Calculated properties

With RPBE-D3//r2SCAN+rVV10, we obtain for propene adsorbed on α-cristobalite SiO2(101) with 4.9 single silanols per nm² (coverage 0.61 per nm², intact) (remark: the same calculation in r2SCAN+rVV10 missed its lab check) an adsorption energy (negative if bound) of -0.44 eV.
With r2SCAN+rVV10//rev-vdW-DF2, we obtain for C6H6 adsorbed on Mo(110) precovered with 11.4 O per nm² (1.75 nm² cell) (remark: the same calculation in rev-vdW-DF2 missed its lab check on clean surfaces; the layer has a lower arrangement that the search missed) an adsorption energy E_ads (negative = bound) of -1.30 eV.
With HSE06-D3//r2SCAN+rVV10, we obtain for tBuCOOH adsorbed on amorphous HfO2 with 6.7 OH per nm² (coverage 0.84 per nm², intact) (remark: not checked against measurements; one small patch, and a learned potential made the glass; at best metastable, as a reacted form is lower in r2SCAN+rVV10) an adsorption energy (negative if bound) of -1.62 eV.
With r2SCAN+rVV10, we obtain for SiH2Cl2 adsorbed on the hydroxylated (010) surface of β-Ga2O3 bearing 5.8 terminal OH/nm² and 5.8 bridging OH/nm² (coverage 0.73 per nm², intact) (remark: not checked against measurements; at best metastable, as a reacted form is lower in r2SCAN+rVV10; a bond of the surface opens) an adsorption energy (negative if bound) of -1.03 eV.
Calculations on butane adsorbed on bare Cu(111) (coverage 1.14 per nm², intact) with r2SCAN+rVV10 (remark: this method missed its lab check) yield an adsorption energy (negative if bound) of -0.52 eV.
Calculations on F* on clean Re(0001) (coverage 0.95 per nm²) with rev-vdW-DF2 (remark: the same calculation in r2SCAN+rVV10 missed its lab check) yield an adsorption energy (negative if bound) of -4.46 eV and an Ead referenced to 0.5 F2 of -3.28 eV.
With optB88-vdW//rev-vdW-DF2, we obtain for SiF2I2/Mo5Si3(110) (Si-terminated) (remark: the same calculation in rev-vdW-DF2 missed its lab check) an adsorption energy E_ads (negative = bound) of -0.63 eV and a formation energy with HF(g), SiH4(g), HI(g) and H2(g) as reference species of -4.52 eV.
Calculations on Ta(NtBu)(NEt2)3 adsorbed on Si0.5Ge0.5(100)-(2×1), with one H on each dimer atom (coverage 0.41 per nm², intact) with rev-vdW-DF2//r2SCAN+rVV10 (remark: not checked against measurements; one random arrangement of the alloy) yield an adsorption energy (negative if bound) of -0.77 eV.